Relaxed structures from a DFT study of these cases:
- C on O's site with added H near the interface of amorphous HfO2 on amorphous InGaZnO4
- C on O's site near the interface of amorphous HfO2 on amorphous InGaZnO4

They can include metastable forms and reference structures, such as a clean host or a free molecule. Learned potentials proposed many of the starting structures, and made any amorphous part.

A periodic cell (CGa20Hf40In20O159Zn20, charge -2), relaxed in r2SCAN:
260
Lattice="11 0 0 0 11 0 0 0 26.3517" pbc="T T T"
O 7.86 1.087 0.052
O 6.05 8.431 0.107
In 1.702 9.355 0.233
O 4.359 5.745 0.417
O 5.158 0.121 0.473
O 3.423 8.309 0.648
Ga 0.848 4.375 0.714
In 9.507 2.214 0.905
O 10.358 5.656 0.911
Zn 5.228 2.072 0.992
O 0.181 8.008 1.12
O 7.624 9.83 1.533
Zn 6.986 7.58 1.636
O 7.186 5.507 1.682
In 4.809 9.613 1.836
O 0.718 10.359 1.811
In 1.867 1.081 1.931
In 9.685 9.583 1.879
O 0.717 2.87 1.969
O 1.837 5.393 1.976
Zn 7.241 0.644 2.093
O 3.645 2.194 2.194
In 3.623 6.642 2.186
O 6.62 2.496 2.316
Ga 8.976 5.586 2.318
O 8.777 7.532 2.421
Ga 0.633 6.8 2.469
O 9.216 3.721 2.641
O 9.205 0.95 2.701
O 5.328 7.792 2.772
O 3.169 10.474 2.848
Zn 2.99 3.833 2.902
Zn 6.238 4.278 2.953
O 1.976 7.863 3.104
O 5.834 10.928 3.433
O 4.524 4.957 3.469
Ga 1.544 9.638 3.603
Zn 4.201 0.979 3.724
O 10.477 5.949 3.658
Zn 8.166 2.487 3.848
In 0.113 3.877 3.792
O 10.411 9.381 3.89
O 1.231 0.665 4.108
O 7.63 5.936 4.463
In 10.193 0.424 4.633
O 2.016 4.024 4.573
In 9.118 7.675 4.644
In 5.774 7.148 4.728
O 7.189 8.674 4.937
Ga 6.775 10.413 4.91
O 6.787 3.262 5.022
O 3.665 6.863 5.004
O 10.19 2.67 5.189
O 8.181 0.619 5.328
O 3.758 1.756 5.414
O 2.039 9.441 5.462
In 3.633 4.843 5.599
Ga 7.301 4.806 5.903
In 2.049 0.625 6.117
Zn 5.439 2.175 6.112
Ga 3.036 8.074 6.201
O 5.655 5.59 6.311
O 5.996 0.085 6.457
O 10.98 10.831 6.526
C 9.75 7.755 6.688
O 4.786 8.515 6.78
Zn 0.412 8.799 6.789
Ga 10.647 3.055 6.945
Ga 7.749 1 7.167
O 0.186 4.739 7.391
O 8.412 4.814 7.375
Ga 9.888 6.053 7.517
O 1.943 7.46 7.518
O 1.053 1.965 7.618
O 3.326 4.504 7.621
O 6.49 2.313 7.712
Zn 5.466 6.935 7.732
Ga 4.928 10.135 7.652
O 3.157 10.709 7.711
O 9.231 2.156 7.774
Zn 1.79 5.636 8.174
In 8.486 8.61 8.222
O 8.376 10.709 8.378
In 10.499 0.462 8.472
O 7.078 7.244 8.69
O 0.65 9.573 8.868
In 7.806 3.494 8.976
Zn 2.074 2.279 9.182
O 5.643 10.559 9.249
Ga 4.228 4.535 9.337
O 4.522 6.426 9.317
Ga 2.428 9.988 9.283
O 10.387 6.603 9.367
Zn 5.51 1.487 9.5
O 3.951 2.685 9.58
O 3.698 8.894 10
O 6.101 4.449 10.095
Ga 10.984 8.303 10.067
O 2.414 5.383 10.151
O 2.222 0.469 10.306
O 7.278 1.893 10.268
O 10.078 0.9 10.426
O 9.263 8.939 10.376
O 9.166 3.947 10.497
In 6.342 6.72 10.568
Ga 3.171 7.155 10.573
In 8.18 0.046 10.7
Ga 9.699 5.671 10.798
O 1.374 2.719 10.965
O 1.446 7.907 11.103
Ga 5.01 9.941 11.07
O 6.506 8.793 11.259
Zn 0.656 0.649 11.537
O 5.16 0.812 11.51
In 3.392 1.823 11.633
O 8.198 6.378 11.589
Zn 6.546 3.116 11.722
Ga 1.695 4.375 11.669
O 0.038 5.213 11.946
O 4.537 6.763 11.926
O 3.513 3.915 12.134
In 9.593 3.063 12.361
In 8.49 8.401 12.437
O 0.307 9.966 12.504
O 4.201 9.482 12.726
O 8.198 10.522 12.752
Ga 4.462 5.226 12.896
O 7.745 2.2 12.964
Ga 1.022 8.342 12.976
O 10.735 1.593 13.194
O 6.154 4.49 13.173
O 10.357 7.477 13.301
Zn 5.498 8.253 13.35
O 2.589 1.01 13.362
O 1.987 6.706 13.468
O 1.251 3.932 13.63
Zn 7.748 5.753 13.667
Zn 10.031 10.752 13.656
O 7.187 7.579 13.822
O 9.363 4.537 13.939
Hf 0.197 5.69 14.073
Zn 3.259 10.308 14.131
Hf 7.336 1.011 14.535
Hf 1.352 2.118 14.454
O 4.223 5.493 14.735
O 1.81 8.86 14.746
O 5.565 2.25 15.062
O 4.683 8.206 15.249
O 8.896 10.893 15.248
Hf 2.962 7.123 15.258
Hf 5.662 4.229 15.368
O 0.632 0.34 15.552
O 8.33 2.345 15.713
O 7.327 5.206 15.68
O 6.021 10.828 15.69
O 1.627 5.64 15.836
O 2.806 2.571 15.873
O 10.985 2.795 15.913
O 10.168 5.991 15.871
O 3.314 10.692 16.056
Hf 9.167 4.238 16.158
Hf 9.919 1.112 16.489
Hf 4.468 1.243 16.507
Hf 5.788 9.035 16.702
Hf 1.271 9.751 16.675
O 7.477 8.063 16.9
O 2.37 7.854 17.134
O 10.76 8.254 17.108
O 5.37 4.286 17.323
Hf 0.559 6.408 17.403
Hf 1.726 3.35 17.475
O 10.862 4.345 17.639
O 10.406 10.594 17.793
O 8.293 4.609 17.949
O 5.049 7.401 17.869
O 5.809 1.471 18.022
Hf 6.713 6.098 18.091
Hf 9.002 8.754 18.112
O 9.312 1.985 18.258
O 3.435 2.287 18.272
O 2.2 10.277 18.341
O 5.068 9.921 18.487
O 7.924 10.41 18.546
O 2.09 5.141 18.551
O 0.993 2.006 18.695
Hf 3.512 8.507 18.973
Hf 5.187 3.224 19.124
O 8.085 7.175 19.163
Hf 9.791 3.786 19.273
O 10.566 6.134 19.303
Hf 9.631 0.445 19.599
Hf 6.272 0.25 19.713
Hf 2.523 0.851 19.668
O 5.817 5.303 19.672
O 1.642 7.784 19.687
O 9.945 8.903 19.963
O 6.815 2.514 20.139
Hf 1.356 5.772 20.35
O 4.53 1.276 20.366
O 8.617 4.792 20.536
O 0.466 0.172 20.595
O 4.242 7.607 20.628
O 2.967 9.934 20.601
O 9.649 2.218 20.742
O 0.392 4.047 20.723
O 4.141 3.841 20.773
O 8.078 0.179 20.898
Hf 9.234 6.716 20.877
Hf 0.764 9.127 21.017
O 2.238 2.001 21.379
O 5.954 9.932 21.425
Hf 4.657 5.735 21.556
Hf 7.506 3.548 21.708
O 0.135 7.038 21.742
Hf 0.344 2.251 21.849
O 7.875 7.849 21.836
O 2.528 5.945 21.965
Hf 4.157 9.239 22.23
Hf 4.096 2.346 22.301
O 6.495 5.22 22.262
Hf 7.877 9.799 22.376
O 2.052 8.703 22.591
O 10.036 9.568 22.563
O 4.004 0.238 22.829
O 6.131 2.432 22.858
O 8.94 5.679 22.856
O 5.069 7.402 23.066
O 8.677 2.921 23.245
O 4.131 4.307 23.196
O 0.579 0.832 23.44
Hf 1.513 6.974 23.428
O 0.367 3.41 23.504
Hf 7.229 6.748 23.538
O 8.482 0.138 24.001
O 7.224 8.786 24.102
O 3.227 2.138 24.274
Hf 9.663 4.445 24.326
Hf 10.367 10.441 24.364
O 3.947 9.287 24.493
O 6.092 0.335 24.571
Hf 7.273 2.028 24.576
O 0.082 6.037 24.597
O 2.942 6.369 24.681
Hf 4.093 0.264 24.857
O 5.877 5.862 24.87
O 0.589 8.655 24.879
Hf 1.167 2.09 24.993
Hf 3.984 4.375 25.161
O 8.468 6.382 25.253
Hf 4.571 7.449 25.307
O 8.204 3.644 25.595
O 5.54 3.081 25.7
Hf 7.251 10.052 25.785
O 10.748 0.85 25.898
O 10.713 3.389 25.919
Hf 10.142 7.295 25.859
O 9.272 9.27 25.896
O 2.233 3.722 25.99
O 2.354 0.42 26.096
Zn 6.866 4.906 26.245

A periodic cell (CGa20Hf40In20O159Zn20, charge -1, net moment 1 μB), relaxed in r2SCAN:
260
Lattice="11 0 0 0 11 0 0 0 26.3517" pbc="T T T"
O 7.861 1.074 0.046
O 6.046 8.426 0.096
In 1.709 9.34 0.221
O 4.37 5.729 0.407
O 5.15 0.126 0.46
O 3.426 8.294 0.635
Ga 0.854 4.365 0.697
O 10.342 5.612 0.825
In 9.519 2.2 0.887
Zn 5.212 2.076 1.001
O 0.194 7.975 1.105
O 7.617 9.817 1.52
O 7.185 5.493 1.64
Zn 6.967 7.557 1.622
In 4.799 9.608 1.819
In 9.687 9.6 1.845
O 0.726 10.344 1.783
In 1.864 1.069 1.917
Zn 7.236 0.651 2.046
O 0.717 2.864 1.954
O 1.834 5.394 1.954
O 3.631 2.188 2.193
Ga 8.992 5.541 2.209
In 3.62 6.628 2.168
O 6.596 2.504 2.337
O 8.779 7.502 2.345
Ga 0.65 6.8 2.473
O 9.219 0.912 2.639
O 9.192 3.682 2.614
O 5.311 7.784 2.766
O 3.159 10.461 2.847
Zn 2.966 3.823 2.899
Zn 6.238 4.322 2.945
O 1.981 7.865 3.105
O 5.819 10.924 3.367
O 4.502 4.947 3.465
O 10.457 5.899 3.569
Ga 1.528 9.634 3.598
Zn 4.187 0.964 3.719
Zn 8.104 2.477 3.825
In 0.084 3.849 3.773
O 10.402 9.387 3.853
O 1.218 0.665 4.085
O 7.515 5.919 4.424
In 9.073 7.617 4.517
In 10.176 0.431 4.581
O 1.981 4.014 4.569
In 5.701 7.175 4.742
Ga 6.793 10.395 4.814
O 7.19 8.657 4.891
O 3.588 6.828 5.006
O 6.757 3.247 5.058
O 8.147 0.668 5.217
O 10.18 2.671 5.201
O 3.714 1.76 5.4
O 2.007 9.438 5.478
In 3.607 4.814 5.587
Ga 7.233 4.821 5.883
In 2.004 0.655 6.104
Zn 5.411 2.163 6.076
Ga 2.95 8.024 6.21
O 5.947 0.094 6.313
O 5.597 5.596 6.333
C 9.93 7.579 6.443
O 10.957 10.872 6.49
O 4.748 8.478 6.708
Zn 0.303 8.899 6.719
Ga 10.622 3.061 6.957
Ga 7.726 0.974 7.071
O 8.292 4.849 7.396
O 0.048 4.739 7.527
Ga 4.869 10.143 7.471
O 1.002 1.957 7.638
O 3.241 4.467 7.607
Ga 9.725 6.097 7.587
O 1.945 7.471 7.617
O 6.44 2.221 7.717
Zn 5.52 6.968 7.728
O 3.14 10.741 7.713
O 9.176 2.162 7.764
Zn 1.708 5.621 8.122
O 8.45 10.604 8.072
In 10.386 0.419 8.462
O 7.165 7.258 8.691
O 0.578 9.59 8.843
In 7.779 3.457 8.915
O 5.747 10.396 9.044
Zn 2.025 2.283 9.186
In 7.566 9.175 9.241
Ga 2.369 9.984 9.249
Ga 4.179 4.521 9.276
O 4.499 6.426 9.266
Zn 5.495 1.375 9.436
O 10.248 6.635 9.385
O 3.934 2.66 9.573
O 6.079 4.465 10.025
Ga 10.888 8.31 10.009
O 3.646 8.902 10.001
O 2.405 5.368 10.151
O 2.169 0.452 10.303
O 7.165 1.953 10.276
O 10.076 0.962 10.436
Ga 3.136 7.136 10.512
O 8.955 3.962 10.631
In 6.314 6.584 10.551
O 9.275 9.039 10.586
Ga 9.613 5.675 10.812
O 1.344 2.733 10.981
O 1.383 7.906 11.048
O 6.498 8.769 11.097
Ga 4.92 9.828 11.094
O 5.082 0.65 11.319
In 8.28 0.631 11.351
Zn 0.647 0.604 11.554
In 3.405 1.812 11.582
O 8.157 6.424 11.64
Zn 6.782 3.355 11.69
Ga 1.712 4.388 11.667
O 10.986 5.171 11.926
O 4.538 6.741 11.88
O 3.502 3.884 12.176
In 9.853 3.202 12.442
In 8.563 8.437 12.524
O 0.288 9.955 12.572
O 4.224 9.4 12.776
O 7.914 2.151 12.891
Ga 4.468 5.217 12.876
Ga 1.044 8.317 12.931
O 8.094 10.495 13.032
O 10.777 1.55 13.216
O 6.194 4.526 13.152
O 2.659 1.003 13.342
O 10.38 7.471 13.336
O 1.999 6.688 13.434
Zn 5.511 8.229 13.465
O 1.191 3.915 13.61
Zn 7.759 5.795 13.707
O 7.216 7.631 13.854
Zn 10.247 10.708 13.939
O 9.379 4.586 13.988
Hf 0.214 5.716 14.117
Zn 3.279 10.301 14.149
Hf 1.434 2.112 14.458
Hf 7.423 0.973 14.621
O 4.252 5.515 14.708
O 1.841 8.85 14.73
O 5.656 2.259 15.062
Hf 2.978 7.132 15.251
O 4.701 8.21 15.309
Hf 5.668 4.239 15.384
O 8.968 10.883 15.395
O 0.674 0.317 15.52
O 8.433 2.36 15.715
O 7.338 5.211 15.678
O 6.087 10.832 15.711
O 2.883 2.616 15.841
O 1.642 5.654 15.823
O 0.099 2.798 15.929
O 10.191 6.022 15.901
O 3.357 10.723 16.054
Hf 9.187 4.27 16.185
Hf 4.519 1.266 16.511
Hf 10.008 1.161 16.568
Hf 1.307 9.736 16.699
Hf 5.83 9.043 16.753
O 7.509 8.057 16.91
O 2.397 7.854 17.126
O 10.797 8.268 17.114
O 5.373 4.281 17.321
Hf 0.592 6.42 17.432
Hf 1.76 3.36 17.463
O 10.878 4.347 17.643
O 10.474 10.608 17.819
O 5.085 7.41 17.896
O 5.847 1.477 18.023
O 8.302 4.616 17.952
Hf 6.742 6.111 18.123
Hf 9.033 8.764 18.12
O 9.325 1.986 18.293
O 3.463 2.285 18.254
O 2.245 10.272 18.337
O 2.106 5.153 18.542
O 5.097 9.928 18.505
O 7.95 10.41 18.548
O 1.019 1.987 18.64
Hf 3.54 8.507 18.993
Hf 5.211 3.224 19.137
O 8.112 7.189 19.177
Hf 9.819 3.786 19.293
O 10.582 6.142 19.304
Hf 9.66 0.427 19.634
Hf 6.301 0.258 19.731
Hf 2.551 0.851 19.666
O 5.835 5.3 19.677
O 1.658 7.784 19.672
O 9.969 8.944 19.959
O 6.837 2.515 20.15
O 4.553 1.281 20.357
Hf 1.378 5.777 20.358
O 8.627 4.788 20.523
O 0.507 0.177 20.595
O 4.257 7.603 20.636
O 2.991 9.935 20.598
O 0.418 4.045 20.706
O 9.683 2.212 20.756
O 4.152 3.842 20.768
O 8.096 0.183 20.909
Hf 9.252 6.702 20.895
Hf 0.787 9.132 21.021
O 2.262 2.008 21.363
O 5.974 9.932 21.425
Hf 4.668 5.731 21.567
Hf 7.529 3.551 21.724
O 0.155 7.038 21.733
O 7.897 7.842 21.838
Hf 0.374 2.251 21.862
O 2.543 5.946 21.968
Hf 4.175 9.24 22.239
Hf 4.115 2.346 22.303
O 6.507 5.215 22.262
Hf 7.891 9.791 22.381
O 10.057 9.569 22.55
O 2.071 8.704 22.585
O 4.019 0.24 22.822
O 8.952 5.654 22.837
O 6.148 2.432 22.859
O 5.08 7.399 23.066
O 4.144 4.305 23.188
O 8.697 2.913 23.251
O 0.602 0.826 23.431
Hf 1.526 6.977 23.434
O 0.394 3.413 23.499
Hf 7.243 6.738 23.539
O 8.498 0.133 23.994
O 7.237 8.777 24.098
O 3.25 2.14 24.271
Hf 9.676 4.441 24.338
Hf 10.383 10.437 24.358
O 3.958 9.284 24.485
O 6.105 0.323 24.56
Hf 7.293 2.011 24.571
O 0.09 6.037 24.573
O 2.949 6.357 24.679
Hf 4.106 0.261 24.856
O 5.886 5.856 24.86
O 0.6 8.647 24.863
Hf 1.185 2.075 24.99
Hf 3.984 4.367 25.155
O 8.482 6.373 25.223
Hf 4.581 7.439 25.298
O 8.22 3.627 25.6
O 5.549 3.083 25.708
Hf 10.148 7.291 25.842
Hf 7.255 10.039 25.779
O 10.759 0.832 25.886
O 10.73 3.359 25.898
O 9.284 9.268 25.887
O 2.243 3.709 25.987
O 2.36 0.414 26.079
Zn 6.827 4.845 26.23

A periodic cell (CGa20Hf40In20O159Zn20, charge +1, net moment 1 μB), relaxed in r2SCAN:
260
Lattice="11 0 0 0 11 0 0 0 26.3517" pbc="T T T"
O 7.857 1.061 0.066
O 6.058 8.435 0.118
In 1.722 9.365 0.233
O 5.213 0.117 0.446
O 4.427 5.722 0.436
Ga 0.894 4.425 0.701
O 3.422 8.289 0.686
In 9.507 2.223 0.839
Zn 5.239 2.049 0.943
O 10.384 5.672 0.927
O 0.203 8.021 1.173
Zn 7.053 7.636 1.646
O 7.658 9.768 1.557
O 7.246 5.553 1.654
In 1.887 1.148 1.832
In 4.851 9.598 1.782
In 9.703 9.535 1.948
O 0.707 10.366 1.874
O 0.796 2.95 1.983
O 1.869 5.471 1.979
Zn 7.267 0.61 2.055
O 3.681 2.239 2.153
In 3.674 6.635 2.175
O 6.606 2.461 2.333
Ga 9.028 5.58 2.3
Ga 0.685 6.846 2.535
O 8.816 7.522 2.53
O 9.24 0.898 2.631
O 9.229 3.708 2.63
Zn 6.163 4.283 2.657
O 3.224 10.576 2.714
O 5.37 7.795 2.782
Zn 2.959 3.847 2.872
O 1.987 7.938 3.235
O 4.569 4.909 3.435
O 5.862 10.86 3.39
Ga 1.679 9.788 3.474
Zn 4.29 1.034 3.652
O 10.523 5.947 3.697
Zn 8.084 2.536 3.782
In 0.112 3.862 3.794
O 1.22 0.779 4.05
O 10.398 9.293 4.19
In 10.182 0.542 4.548
O 7.676 5.837 4.506
O 2.009 4.052 4.57
In 5.852 7.023 4.657
In 9.138 7.457 4.776
Ga 6.835 10.298 4.835
O 3.715 6.761 4.863
O 7.271 8.554 5.039
O 6.816 3.13 5.123
O 8.173 0.571 5.238
O 10.149 2.695 5.194
O 3.767 1.869 5.332
O 2.248 9.716 5.286
In 3.673 4.735 5.574
Ga 3.103 8.185 5.728
Ga 7.244 4.701 5.912
Zn 0.252 9.074 6.048
In 2.057 0.82 6.072
Zn 5.452 2.086 6.102
O 5.93 0.032 6.293
O 5.618 5.541 6.303
O 0.002 10.916 6.458
O 4.661 8.468 6.712
C 1.484 7.678 6.946
Ga 10.545 3.041 6.96
Ga 7.729 0.899 7.071
O 8.297 4.811 7.412
O 10.976 4.766 7.425
Ga 9.631 6.182 7.448
Ga 4.826 10.137 7.474
O 1.018 2.035 7.613
O 3.273 4.436 7.602
Zn 5.468 6.948 7.69
O 3.111 10.791 7.709
O 6.454 2.14 7.751
O 9.171 2.086 7.773
O 1.561 7.079 7.965
O 8.474 10.488 8.009
Zn 1.582 4.951 8.4
In 10.382 0.326 8.456
O 7.122 7.254 8.631
In 7.785 3.399 8.941
O 0.602 9.552 8.851
O 5.728 10.367 9.03
Zn 2.01 2.19 9.234
O 4.449 6.394 9.235
Ga 4.24 4.474 9.274
O 10.141 6.691 9.258
In 7.527 9.156 9.258
Ga 2.361 10.025 9.262
Zn 5.491 1.333 9.469
O 3.927 2.632 9.592
O 6.083 4.444 9.997
Ga 10.859 8.318 10.028
O 3.597 8.865 9.963
O 2.381 5.283 10.17
O 2.164 0.458 10.334
O 7.156 1.921 10.318
O 10.088 0.913 10.404
In 6.299 6.564 10.526
Ga 3.108 7.088 10.53
O 9.001 3.935 10.585
O 9.244 9.037 10.59
Ga 9.601 5.67 10.733
O 1.303 2.723 10.985
O 1.346 7.834 11.036
O 6.449 8.722 11.079
Ga 4.876 9.776 11.101
O 5.049 0.596 11.321
In 8.322 0.617 11.384
Zn 0.633 0.602 11.585
In 3.415 1.802 11.625
O 8.155 6.412 11.585
Zn 6.765 3.307 11.725
Ga 1.68 4.355 11.727
O 4.503 6.687 11.838
O 10.963 5.199 11.887
O 3.471 3.852 12.227
In 9.859 3.218 12.452
In 8.554 8.409 12.535
O 0.271 9.923 12.554
O 4.171 9.338 12.771
O 7.928 2.138 12.904
Ga 4.452 5.198 12.887
Ga 1.036 8.293 12.935
O 8.06 10.461 13.034
O 6.178 4.508 13.136
O 10.749 1.526 13.207
O 2.623 0.971 13.344
O 1.985 6.663 13.427
O 10.361 7.471 13.355
Zn 5.498 8.23 13.494
O 1.115 3.892 13.6
Zn 7.741 5.761 13.705
O 7.191 7.588 13.829
O 9.36 4.585 13.989
Zn 10.255 10.673 13.957
Hf 0.18 5.721 14.13
Zn 3.257 10.273 14.156
Hf 1.407 2.085 14.477
Hf 7.412 0.954 14.632
O 4.25 5.513 14.71
O 1.821 8.829 14.73
O 5.641 2.247 15.062
Hf 2.965 7.121 15.255
O 4.688 8.205 15.321
Hf 5.652 4.225 15.401
O 8.958 10.864 15.396
O 0.654 0.297 15.518
O 8.414 2.342 15.73
O 7.325 5.188 15.682
O 6.072 10.818 15.716
O 2.861 2.604 15.838
O 1.621 5.649 15.816
O 0.078 2.777 15.936
O 10.17 6.01 15.913
O 3.335 10.71 16.056
Hf 9.17 4.253 16.202
Hf 4.508 1.248 16.512
Hf 9.988 1.145 16.578
Hf 1.299 9.72 16.713
Hf 5.822 9.032 16.769
O 7.508 8.057 16.922
O 2.39 7.841 17.13
O 10.791 8.255 17.131
O 5.356 4.272 17.331
Hf 0.585 6.404 17.439
Hf 1.749 3.344 17.474
O 10.872 4.336 17.645
O 10.468 10.598 17.837
O 5.079 7.399 17.909
O 5.835 1.462 18.024
O 8.296 4.615 17.971
Hf 6.74 6.106 18.14
Hf 9.031 8.757 18.136
O 9.327 1.994 18.301
O 3.454 2.267 18.253
O 2.239 10.254 18.35
O 2.103 5.137 18.544
O 5.093 9.918 18.519
O 7.956 10.41 18.57
O 1.014 1.975 18.663
Hf 3.539 8.492 19.002
Hf 5.199 3.208 19.136
O 8.112 7.18 19.186
Hf 9.821 3.803 19.31
O 10.589 6.115 19.321
Hf 9.652 0.443 19.638
Hf 6.3 0.252 19.738
Hf 2.549 0.839 19.669
O 5.839 5.283 19.693
O 1.666 7.767 19.687
O 9.974 8.886 19.987
O 6.832 2.498 20.139
O 4.547 1.276 20.364
Hf 1.391 5.761 20.368
O 0.488 0.171 20.616
O 8.643 4.801 20.566
O 2.983 9.923 20.613
O 0.433 4.028 20.721
O 4.266 7.598 20.654
O 9.666 2.224 20.769
O 4.147 3.836 20.777
O 8.101 0.184 20.928
Hf 9.268 6.732 20.901
Hf 0.797 9.119 21.033
O 2.262 1.99 21.372
O 5.976 9.934 21.441
Hf 4.683 5.72 21.571
Hf 7.521 3.535 21.705
O 0.177 7.028 21.753
O 7.888 7.856 21.841
Hf 0.373 2.234 21.853
O 2.558 5.932 21.985
Hf 4.18 9.231 22.24
Hf 4.111 2.342 22.302
O 6.526 5.215 22.272
Hf 7.892 9.803 22.396
O 2.079 8.694 22.61
O 10.065 9.559 22.587
O 4.02 0.232 22.829
O 6.147 2.417 22.851
O 8.983 5.713 22.881
O 5.092 7.406 23.088
O 4.164 4.298 23.203
O 8.675 2.942 23.264
Hf 1.549 6.961 23.441
O 0.602 0.836 23.454
O 0.388 3.414 23.501
Hf 7.258 6.751 23.528
O 8.517 0.133 24.027
O 7.258 8.773 24.12
O 3.241 2.131 24.279
Hf 9.702 4.44 24.323
Hf 10.398 10.441 24.373
O 6.125 0.302 24.535
O 3.957 9.283 24.52
Hf 7.268 2.025 24.574
O 0.116 6.037 24.62
O 2.975 6.356 24.708
Hf 4.127 0.261 24.845
O 5.905 5.854 24.861
O 0.62 8.653 24.907
Hf 1.198 2.116 24.981
Hf 4.04 4.366 25.168
O 8.494 6.378 25.284
Hf 4.597 7.441 25.299
O 8.264 3.608 25.641
O 5.577 3.034 25.66
Hf 7.287 10.042 25.775
O 10.792 0.873 25.925
O 10.766 3.419 25.922
Hf 10.177 7.3 25.874
O 9.307 9.264 25.92
O 2.282 3.729 26.009
O 2.378 0.409 26.114
Zn 7.02 5.005 26.179
